Calculated properties

Q: What does r²SCAN on HSE06 geometries give for the C<sub>O</sub>–H<sub>i</sub> center in quartz (silica) (P3<sub>2</sub>21, no. 154) (charge 0, spin 1/2, about C1 symmetry, nucleus: O with 2 Si at 1.61 to 1.62 Å, 2.85 Å from the atom with the most spin)?
A: The ¹⁷O NQCC is -4.92 MHz and the local spin population from Voronoi analysis is 0.022 electrons.

Q: What does r²SCAN on HSE06 geometries give for interstitial C in alpha-Al2O3 (R-3c) (charge +3, spin 1/2, about C1 symmetry, nucleus: O with 1 C at 1.37 Å and 3 Al at 1.95 to 2.24 Å, 1.37 Å from the atom with the most spin) (remark: a lower, rearranged state exists)?
A: The ¹⁷O NQCC is -7.90 MHz and the local spin population from Voronoi analysis is 0.070 electrons.

Q: What does r²SCAN on HSE06 geometries give for the Mo<sub>i</sub> defect in monoclinic hafnium oxide (charge +3, spin 1/2, about C1 symmetry, nucleus: O with 1 Mo at 2.09 Å, 3 Hf at 2.10 to 2.28 Å and 1 O at 2.40 Å, 2.09 Å from the atom with the most spin)?
A: The ¹⁷O NQCC is -3.45 MHz and the local spin population from Voronoi analysis is 0.032 electrons.